DFT results

We ran r²SCAN-D4//PBE0-D3(BJ) on the gas-phase reaction W(NtBu)2(OH)2 → W(NtBu)2(OH) + OH (remark: not checked against measurements) and found that its BDE_298 is 468.8 kJ mol⁻¹.
We ran r²SCAN+rVV10 on a free-standing (111) film of 5 cation layers cut from polar orthorhombic (Pca21) Hf0.5Zr0.5O2 (polar axis c, Hf and Zr in alternate planes, in-plane lattice relaxed, with areas as cut, bare) (remark: not checked against measurements; includes the effect of the field from its faces' net charge) and found that its energy gained by relaxing the in-plane lattice is 9.8 meV per cation.
When the gas-phase dissociative ionization e⁻ + SbClBr2 → SbBr2⁺ + Cl + 2 e⁻ is calculated with ωB97M-V//ωB97X-D3(BJ) (remark: not checked against measurements), the minimum energy thermochemically required for the reaction at 0 K is 11.42 eV.
We ran r2SCAN on a Zn atom (bonded to 5 O; to 4 O without the defect; 3.39 Å from the defect) at interstitial H (charge +1; as a hydroxyl; nearest metals Zn at 2.5 Å, In at 2.6 Å, In at 2.7 Å, In at 3.1 Å and Ga at 3.2 Å) in amorphous InGaZnO_x (In/Ga/Zn molar ratio 5/1/6) (remark: such values missed their lab check; a learned potential made the glass) and found that its ⁶⁷Zn quadrupolar coupling constant C_Q is 13.3 MHz and its EFG tensor asymmetry is 0.85.
When an F atom (bonded to W, and to Zn of the surface) of intact adsorbed WF6 on bare a-InGaZnO₄ (coverage = 0.86/nm2) is calculated with HSE06 ΔSCF on r²SCAN+rVV10 geometries (remark: not checked against measurements; one small patch, and a learned potential made the glass; partly dissociated, with a bond stretched by over 18%; a bond of the surface opens), the F 1s core-electron binding energy shift (ΔCEBE) relative to F bound to W in an isolated WF₆ molecule is -2.12 eV.
We ran r²SCAN+rVV10 on the reaction Zr-O + H2O → Zr-OH + H-O of one molecule with one Zr-O bond in amorphous ZrO2 (at one 2.02 Å bond picked as typical, with the attacked Zr bonded to 7 O, and the leaving O to 3 Zr at angles of 107° and 145° to the bond) (remark: this method missed its lab check on reaction energies; a learned potential made the glass; other bonds change too; the search is unsure in glasses with a metal; the attacked bond doesn't fully break) and found that its product-state energy with the free molecule plus empty glass as the zero of energy (negative = more stable) is 0.37 eV.
When P42/nmc HfO₂ containing 12.5 cation% Y, 6.25 cation% Ge and compensating vacancies on 3.12% of O sites (zero pressure, one Hf₂₆Y₄Ge₂O₆₂ SQS) is calculated with PBEsol (remark: the same calculation in r2SCAN+rVV10 missed its lab check; the tetragonal cell is distorted, and is tetragonal only on average), the ΔE relative to the polar Pca2_1 phase is -32.0 meV per formula unit.
When the Mn + Ru system (two neutral atoms in free space) (energies in the center-of-mass system, collision at zero impact parameter, lowest state found) is calculated with scalar-relativistic CCSD(T) (remark: not checked against measurements; less sure, as one determinant describes the pair poorly), the apsis of the collision at 3 eV is 1.585 angstrom, the apsis of the collision at 10 eV is 1.407 angstrom and the apsis of the collision at 1000 eV is 0.598 angstrom.
We ran r²SCAN+rVV10 on a gain peak (mostly the C-O stretch of CO bonded to Mo; the higher in wavenumber of 2 such) in the infrared difference spectrum (after less before, reacting groups only, field normal to the surface, 20 cm-1 line width) of the step Mo(CO)6 → Mo(CO)5* + CO on (0001) surface of β-Si₃N₄ bearing 6.0 NH₂ and 6.0 NH per square nanometer (cell covering 1.5 square nanometres) (remark: such values missed their lab check in r2SCAN+rVV10; the product may have lower forms) and found that its wave number (harmonic) is 2125 cm-1.
When a supported Au_5 cluster on bare TiN(111), Ti-terminated (not reacted with the substrate) is calculated with RPBE (remark: the same calculation in r2SCAN+rVV10 missed its lab check; the program warned about an electronic state; the slab's magnetism may be an artefact), the energy of the heaped or upright form less the flat-lying form is 0.97 eV.
When tetragonal (P42/nmc) ZrO2 with Sm on 6.25% of the cation sites and compensating vacancies on 1.56% of the O sites (stress-free, one quasi-random Zr30Sm2O63 cell) is calculated with HSE06 on r²SCAN+rVV10 geometries (remark: not checked against measurements; 4f levels left out), the calculated band gap (counting any defect levels) is 5.65 eV.
When the reaction Ir(Cp)* → Ir(cyclo[CCHCHCHCH])* + H* on Ir(211) is calculated with r²SCAN+rVV10//rev-vdW-DF2 (remark: the same calculation in rev-vdW-DF2 missed its lab check), the forward activation barrier from the adsorbed reactant is 0.63 eV.
We ran PBE0-D3(BJ) on the gas-phase reaction In(dmap) → In + dmap (dmap: 1-dimethylamino-2-propoxo) and found that its r(In-O), leaving ligand, reactant geometry is 2.074 angstrom, its r(In-N), leaving ligand, reactant geometry is 2.583 angstrom, its total Wiberg-Mayer bond order to the leaving ligand is 0.99, its Bader charge of the leaving ligand in the reactant is -0.67 e and its electronic dissociation energy to frozen fragments is 405 kJ mol⁻¹.
We ran transition-state theory on rev-vdW-DF2//r²SCAN+rVV10 on the reaction RuO4 → Ru* + O* + O* + O* + O* (in which further bonds part too) on clean (001) surface of C54-type TiSi₂ (supercell area 1.57 nm², p_gas = 10 Pa) (remark: this method missed its lab check on sticking probabilities; a higher saddle may lie on the way; a lower path may exist; includes a rearrangement of the surface; other bonds change too; the adsorbed molecule has a nearly broken bond; the slab has a lower form) and found that its log10 of the site-normalized net reaction rate in s⁻¹ at 150 °C, with competing channels neglected is 4.3, its log10 of the site-normalized net reaction rate in s⁻¹ at 250 °C, with competing channels neglected is 4.3, its log10 of the site-normalized net reaction rate in s⁻¹ at 350 °C, with competing channels neglected is 4.2 and its log10 of the site-normalized net reaction rate in s⁻¹ at 450 °C, with competing channels neglected is 4.2.
When the Ni + Kr system (two neutral atoms in free space) (most stable electronic state found, E = 0 for the dissociated atoms) is calculated with scalar-relativistic LDA (remark: not checked against measurements), the energy relative to the separated atoms at R = 0.25 Å is 10260.4 eV, the energy relative to the separated atoms at R = 0.3 Å is 6776.7 eV, the energy relative to the separated atoms at R = 0.35 Å is 4474.4 eV, the energy relative to the separated atoms at R = 0.4 Å is 3077.3 eV, the energy relative to the separated atoms at R = 0.45 Å is 2205.1 eV and the energy relative to the separated atoms at R = 0.5 Å is 1611.3 eV.
We ran LAK on r²SCAN geometries on an O atom (bonded to 2 Ga and 1 Zn at 1.83 to 1.98 Å) (the lower in coupling of 2 such) in amorphous Ga-Zn-O with Ga:Zn = 2:1 (no defects, quench #2) (remark: such values missed their lab check; a learned potential made the glass) and found that its ¹⁷O quadrupole coupling constant (C_Q) is 4.27 MHz.